First-principles data

Mn2SnS6 (C2/m, No. 12) by r²SCAN+rVV10 => average volume per atom 19.9 Å3/atom
Hf2WAl3 (R-3m, No. 166), Al-site Si (Si_Al), 1 out of 12 by r²SCAN => length of lattice vector a 5.246 Å, c-axis lattice parameter 13.06 Å, mean distance between the dopant and its 6 nearest neighbours 2.609 Å, relative change in mean atomic volume -0.879 %
Cd3Zn2S5 (Cm, No. 8) by HSE => average distance from Cd to its 4 nearest neighbors 2.538 Å
Cs2BaI4 (C2/m, No. 12) by r²SCAN => average volume per atom 53.4 Å3/atom
MgIrP (010) surface (P21/c, No. 14), 10.3 Å thick film by PET-MAD-S 1.6 (machine-learned potential) => specific surface energy 1.46 J/m2
tetradymite (Bi2Te2S) by rVV10 => calculated occupied-unoccupied gap 0.171 eV
ScSbTe (010) surface (Pnma, No. 62), 4.0 Å thick film by GGA-PBEsol => specific surface energy 0.69 J/m2
Y4Co4InGa (P4/m, No. 83) by r²SCAN (remark: doubtful: it relaxed to a cell whose proportions differ from the given one's by over 8%) => enthalpy of formation -0.26 eV/atom
Ba3HfZrO7 (Cmcm, No. 63) by GGA-PBEsol => enthalpy of formation -3.35 eV/atom
GdCr2Si2 (I4/mmm, No. 139) by GGA-PBEsol => DOS within ~0.2 eV of E_F 0.936 states/eV per atom, spin polarisation in the vicinity of the Fermi level 39.41 %, largest on-site spin moment 6.984 μ_B
Ca2PtPd (P4/mmm, No. 123), Pd-site Zn (Zn_Pd), 1 out of 8 by r²SCAN => DOS within ~0.4 eV of E_F 0.276 states/eV per atom
Y4InSe3 (100) surface (I4/mmm, No. 139), 14.5 Å thick film by HSE (remark: doubtful: it includes the strain energy of another functional's geometry) => specific surface energy 0.60 J/m2
Mo7Cr (R-3m, No. 166), Cr-site Cu (Cu_Cr), 1 out of 4 by HSE (remark: doubtful) => substitution energy 0.05 eV
LiMgPtSb (110) surface (F-43m, No. 216), 9.1 Å thick film by HSE => DOS within ~0.2 eV of E_F 0.095 states/eV per atom
Ba4SSe3 (11-20) surface (R-3m, No. 166), 11.5 Å thick film by r²SCAN+D4 => specific surface energy 0.75 J/m2
Cs2Rb4Au6SbAs3 (Pm) by PET-MAD-S 1.6 (machine-learned potential) => transverse acoustic velocity v_T in polycrystalline form 1.057 km s⁻¹, Debye temperature from elastic wave velocities 111.1 K
Ta2O5 (ditantalum pentoxide) (Pmmn, No. 59), Ta-site Mn (Mn_Ta), with 25% manganese by mTASK => M_tot per cell 2 μ_B, largest on-site spin moment 3.139 μ_B
Lu5Tl3 (P63/mcm, No. 193) by r²SCAN => length of lattice vector a 8.774 Å, c-axis lattice parameter 6.441 Å
CdHg3Se2Te2 (11-20) surface (R3m, No. 160), 6.7 Å thick film by HSE => calculated E_g^dir 1.550 eV
HgSe (mercury(II) selenide) (Pnma, No. 62), two-dimensional crystal, 3-layer stack by r²SCAN+rVV10 => calculated E_g^dir 0.692 eV [measured: bulk HgSe (F-43m): band gap 0.0 eV (zero-gap material)]
Cu3AuIn5Sn3 (Cm, No. 8) by r²SCAN => calculated band gap 0.00 eV
spinel MgSc2Se4 (Fd-3m) by rev-vdW-DF2 => orientationally averaged effective hole mass (harmonic average) 0.410 mₑ
V3AlN (Cmcm, No. 63) by HSE => DOS within ~0.4 eV of E_F 0.493 states/eV per atom
wurtzite magnesium selenide, Mg-site Rh (Rh_Mg), 1 out of 24 by r²SCANh => calculated width of the largest electronic gap close to E_F 2.258 eV, calculated occupied-unoccupied gap 2.258 eV, M_tot per cell 3 μ_B, largest on-site spin moment 1.942 μ_B [measured: undoped MgSe (zincblende, F-43m): band gap 4.0 eV]